Computed values

Calculations on Ga in the Ag matrix at +0.4 GPa and a temperature of 550 °C with our DFT code (LDA) (remark: positive pressure is hydrostatic tension) yield a binding energy of the vacancy–solute complex of 0.0923 eV, an exchange activation energy of 0.376 eV and a log₁₀ D_solute (cm²/s) of -12.59.

Calculations on Sb in Rh at 350 °C and −1.5 GPa with DFT-PBEsol (remark: positive pressure is hydrostatic tension) yield a binding energy of the vacancy–solute complex of 0.428 eV, an exchange activation energy of 0.887 eV and an impurity relaxation volume of 5.52 Å3.

With VASP (PBE), we obtain for Sb-doped Ag (dilute limit, 240 °C) a binding energy of the vacancy–solute complex of 0.260 eV, an exchange activation energy of 0.458 eV, an impurity relaxation volume of 7.69 Å3 and a log₁₀ D_solute (cm²/s) of -14.05.

Calculations on Sc in the Cu matrix at −0.8 GPa and a temperature of 450 °C with our DFT code (LDA) (remark: positive pressure is hydrostatic tension) yield a binding energy of the vacancy–solute complex of 0.311 eV, an impurity relaxation volume of 8.56 Å3, a frequency prefactor of 5.98 THz and a log₁₀ D_solute (cm²/s) of -15.21.

With DFT-PBEsol, we obtain for Sb in the Cu matrix at +1 GPa and a temperature of 290 °C (remark: positive pressure is hydrostatic tension) a binding energy of the vacancy–solute complex of 0.463 eV and an exchange activation energy of 0.452 eV.